| compound | symmetry | method | electron band mass [m0] |
|---|---|---|---|
| RbK2PtO2 | Pnnm | r2SCAN meta-GGA | 12.00 |
| Rb3La2YS6 | C2/m | r²SCAN+rVV10 | 0.65 |
| C13H10BrNO2 | P-1 | r²SCAN+rVV10 | 5.60 |
| Ba6Y2PtRu3O18 | P3m1 | r2SCAN meta-GGA | 3.50 |
| C6H8O5 | P2/c | r²SCAN+rVV10 | 1.50 |
| Rb4AuH3 | Pmmm | r²SCAN+rVV10 | 0.42 |
| Nd2AlVO6 | P2_1/c | r²SCAN+U | 3.60 |
| InNpO4 | Cmmm | r2SCAN meta-GGA | 3.40 |
| Ac4CuO7 | C2/m | r2SCAN meta-GGA | 1.20 |
| TlErMo2O8 | P-3m1 | r2SCAN meta-GGA | 1.70 |
| NaYSiS4 | P2_1/m | r2SCAN meta-GGA | 1.10 |
| AgTeO3 | P2_1/c | r2SCAN meta-GGA | 1.00 |
| KCdVCl6 | Cc | r²SCAN+U+rVV10 | 30.00 |
| C2H8Br2Si2 | Pbca | r²SCAN+rVV10 | 0.98 |
| Sr2CePaO6 | P21/c | r2SCAN meta-GGA | 29.00 |
| CsTlGeBr4 | I4mm | r²SCAN+rVV10 | 0.25 |
| K2PtTe2 | Immm | r²SCAN+rVV10 | 0.39 |
| Cs2PuBr5Cl | I4mm | r²SCAN+rVV10 | 20.00 |
| Ba2YBiO6 | C2/m | r2SCAN meta-GGA | 0.53 |
| C10H8AuCl2N3O3 | C2/c | r²SCAN+rVV10 | 6.40 |
| Ca3SbP | Pmmn | r²SCAN+rVV10 | 0.48 |
| TlMnF6 | P-1 | r²SCAN+U | 2.10 |
| Cs5ScO4 | Pmmn | r²SCAN+rVV10 | 0.65 |
| Na2CuP | Cmcm | r2SCAN meta-GGA | 0.28 |